{"compound": "HfO5C2", "space_group": "R-3m", "method": "r2SCAN+rVV10", "mass density [g/cm^3]": 3.63, "formation energy ΔE_cp relative to the most competing phases [meV atom⁻¹]": 167, "atomisation energy per atom [eV atom⁻¹]": 6.60}